crystal, symmetry, system, functional, surface energy [J/m²]
Hg5Se, C2/m, (11-1) surface, r2SCAN+rVV10, 0.5